Compound & System & Theory & Remark & Core-level Hf 4f7/2 binding energy (from the vacuum level of the adsorbate-free surface, calibrated to one measured line) [eV] \\
\hline
amorphous HfO₂ with 6.7 OH groups/nm² & surface Hf atom (bonded to 6 O, and to Br of the adsorbate; 3.1 Å below the adsorbate-free surface's top heavy atom) beside intact adsorbed HfBr4, coverage 0.84 × 10¹⁴ cm⁻² & r2SCAN ΔSCF on r2SCAN+rVV10 geometries & its lab check passed, but had no case like this; one small patch, and a learned potential made the glass; its calibration, in a metal, may not carry over; less sure for a transition metal in a compound & 21.02 \\